clean RuAl(110), surface Ru atom (bonded to 6 Al and 4 Ru, and to Ru of the adsorbate; level with the adsorbate-free surface's top heavy atom) beside intact adsorbed RuCp2, coverage 1.00 × 10¹⁴ cm⁻² by RPBE ΔSCF on r2SCAN+rVV10 geometries (remark: its lab check passed, but had no case like this; partly dissociated, with a bond stretched by over 18%; its calibration, in a metal, may not carry over; at best metastable, as a reacted form is lower) -> core-level Ru 3d5/2 binding energy (from the Fermi level, calibrated to one measured line) 278.87 eV
monoclinic HfO$_2$, V$_\text{O}$–V$_\text{O}$, first O site 3-coordinate by Hf, mean 2.08 Å, second O site 3-coordinate by Hf, mean 2.08 Å, spin-only moments 1 μB (charge +3) and 0 μB (charge +2) by DD-r2SCAN (remark: the pair isn't bound at some charges; such values missed their lab check) -> emission width at 0 K (electron capture at charge +3) 0.47 eV
SiO$_2$(101) (α-cristobalite, 4.9 single silanols/nm²), band of the skeletal bend at CH bonded to two C and Zr (mixed with the bend of CH bonded to two C and Zr; skeletal bend at Zr bonded to five C, two N and O; the higher in wavenumber of 2 such; 2 modes per cell) at the reacting site after the step O-SiMe3* + ZrCp(NMe2)3 → O-Zr(C5H5)(NMe2)2* + SiMe3(NMe2) (earlier: SiMe3(NMe2) binds at O-H and loses NMe2 as HNMe2), 1.6 nm² per periodic cell by rev-vdW-DF2 (remark: such values missed their lab check in r2SCAN+rVV10; the product may have lower forms) -> harmonic wavenumber (intensity-weighted mean) 834 cm-1
vacant Si site near the boundary between Si$_3$N$_4$ and a Si(001) substrate, on the Si side, 5.4 Å from interface 1, site with 4 Si nearest neighbors, Fermi level at the Si valence band maximum, Si reservoir by HISS (remark: one site in one model; not checked against measurements) -> formation energy (charge +2) 3.76 eV, formation energy (charge +1) 3.78 eV, formation energy (charge 0) 3.90 eV, formation energy (charge -1) 5.08 eV, formation energy (charge -2) 6.56 eV